1. AgAl3 (P4/mmm), -1% biaxial strain in the (001) plane: DFT (PBE) a-axis length 2.860 angstrom, unit-cell edge length c 8.056 angstrom, mass per unit volume 4.759 g cm⁻³, average distance from each atom to its closest neighbor 2.851 angstrom, shortest Al–X distance (X in the first shell) 2.849 angstrom, maximum distance from Al to its first-shell neighbors 2.860 angstrom